{"compound": "amorphous In-Ga-Zn oxide (In:Ga:Zn = 3:1:1)", "system": "O atom (bonded to 1 In, 1 Ga and 1 Zn; 2.68 Å from the defect) at interstitial H (charge -1; as a hydroxyl; nearest metals Ga at 2.6 Å, Ga at 2.7 Å, In at 2.7 Å, In at 2.8 Å and In at 3.2 Å)", "method": "r²SCAN", "remark": "not checked against measurements; a learned potential made the glass; metals trap two of the electrons, and in HSE06 such forms are almost never as stable as charge +1; without the cell's charged background, about 0.2 eV higher per unit of positive charge; with the core hole its sign may differ", "initial-state O 1s core-level binding energy shift relative to the O average in the defect-free film [eV]": -0.34, "O 1s binding energy shift in the initial-state approximation, relative to the same atom without the defect [eV]": -0.35}
{"compound": "otherwise clean Ge(001)-(2×1) surface", "system": "reaction CH(CH3)2* → H* + C3H6(g) (β-hydride elimination; the group's β H atom goes to a surface Ge atom that is two bonds from its site) at the two atoms of one dimer (Ge-CH(CH3)2 and Ge-H), slab model with a 2.56 nm² lateral cell", "method": "transition-state theory on rev-vdW-DF2//r2SCAN+rVV10", "remark": "not checked against measurements; the products lie above the transition state", "decadic logarithm of the kinetic constant for passing over the barrier, k in s⁻¹, at 300 °C": 0.1, "decadic logarithm of the kinetic constant for passing over the barrier, k in s⁻¹, at 400 °C": 2.0, "decadic logarithm of the kinetic constant for passing over the barrier, k in s⁻¹, at 500 °C": 3.5}